{"formula": "SnO", "case": "sheet, +2.4% uniaxial strain in its plane, at right angles to a shortest lattice vector, other dimensions held", "xc": "PBE+SOC", "calculated VBM–CBM gap [eV]": 3.04}
{"formula": "Ga4Al2P5As", "sg": "Cm", "case": "+1% biaxial strain in the (001) plane", "xc": "HSE06@PBE", "calculated VBM–CBM gap [eV]": 2.02}
{"formula": "cubic InAu2Lu", "sg": "Fm-3m", "case": "biaxially strained by +3% in the (001) plane", "xc": "DFT (PBE)", "calculated VBM–CBM gap [eV]": 0.00}
{"formula": "CsPbIClBr", "sg": "Pmmm", "case": "+3% shear strain between [010] and [100]", "xc": "DFT (PBE)", "calculated VBM–CBM gap [eV]": 1.60}
{"formula": "SiS2-type beryllium chloride", "xc": "r2SCAN+D3(BJ)", "calculated VBM–CBM gap [eV]": 7.08}
{"formula": "monoclinic ordered GeS1.25Te0.75", "sg": "Cm", "xc": "DFT (PBEsol)", "calculated VBM–CBM gap [eV]": 0.00}
{"formula": "tetragonal ordered SrZr0.5Ti0.5O3", "sg": "P4/mmm", "xc": "PBE+U", "calculated VBM–CBM gap [eV]": 2.09}
{"formula": "trigonal InAlYN3", "sg": "P3m1", "xc": "DFT (PBE)", "calculated VBM–CBM gap [eV]": 1.58}
{"formula": "ZrC12", "sg": "Fm-3m", "case": "on the lattice of ZrB12", "xc": "RPBE", "calculated VBM–CBM gap [eV]": 0.00}
{"formula": "TaZrSe4", "case": "two-dimensional (2D) nanosheet, +1.6% equibiaxial in-plane strain", "xc": "DFT (LDA)", "calculated VBM–CBM gap [eV]": 0.00}
{"formula": "pyrochlore Y2Hf2O7", "sg": "Fd-3m", "xc": "hybrid DFT (HSE06)", "calculated VBM–CBM gap [eV]": 4.67}
{"formula": "In2AlAs3", "sg": "I-4m2", "xc": "PBE0@PBE", "calculated VBM–CBM gap [eV]": 1.59}
{"formula": "gallium arsenide", "case": "biaxially strained by -1% in the (110) plane", "xc": "GW (G0W0@PBE)", "calculated VBM–CBM gap [eV]": 1.07, "expt.": "unstrained GaAs (zincblende, F-43m): band gap 1.42 eV (298 K)"}
{"formula": "hexagonal SnIn2CuO6", "sg": "P-6m2", "xc": "LDA+U", "calculated VBM–CBM gap [eV]": 0.00}
{"formula": "cubic K3PBr6", "sg": "Fm-3m", "case": "1 GPa", "xc": "hybrid DFT (HSE06)", "calculated VBM–CBM gap [eV]": 3.32}
{"formula": "monoclinic ordered Ge0.5Si2.5N4", "sg": "Pm", "case": "uniaxial [100] strain of -0.8%", "xc": "HSE06@PBE", "calculated VBM–CBM gap [eV]": 5.42}